Simulation summary

We ran a mean-field microkinetic model on r2SCAN+rVV10//rev-vdW-DF2 (worse than guessing on published processes) on thermal ALD of MoSi2 on Si-terminated hexagonal MoSi2(10-11) from Mo(N(CH3)2)4, then Si2H6 (doses: 10 Pa for 2 s then 100 Pa for 10 s, with 5 s purges) (remark: this model missed its lab check; growth from the precursor alone may be false; the model has no sink for the precursor's carbon, so any that stays limits growth; saturation is unsure, as dense layers rebuild the surface; unlimited, CVD-like growth from an endless supply of gas, off the film's composition) and found that its net Mo growth per cycle (200 °C) is 2000 atoms/nm², its net Si growth per cycle (200 °C) is 810 atoms/nm², its net Mo growth per cycle (300 °C) is 79000 atoms/nm² and its net Si growth per cycle (300 °C) is 6500 atoms/nm². We ran a mean-field microkinetic model on optB88-vdW//rev-vdW-DF2 (worse than guessing on published processes) on Mo thermal ALD on Mo(111) (precursor: Mo(allyl)Cp(CO)2, reactant: H₂O) (doses: 10 Pa for 2 s then 100 Pa for 10 s, with 5 s purges) (remark: this model missed its lab check; the precursor already loosens a ligand as it lands; the model has no sink for the precursor's carbon, so any that stays limits growth; saturation is unsure, as dense layers rebuild the surface; no growth of Mo, with solid C favoured; that may be false, as this functional puts deposition too far uphill) and found that its net Mo growth per cycle (100 °C) is 0.00 atoms/nm².